SiC: 4H-SiC with 1 C and 2 N added, structure b2e3a5 was studied in PBEsol, where its energy referenced to the starting point equals -0.26 eV. Within DFT-r2SCAN, Ca3Cu2Si2 (R-3m, #166) is found to have a net magnetic moment μ of 0.00 μ_B/atom. a (0001)-oriented C14 Laves phase YTc2 surface was studied in DFT-PBE, where its work function equals 2.74 eV. Within r2SCAN+rVV10, the (001) surface of MoPt (Pmma) is found to have a work function of 5.24 eV.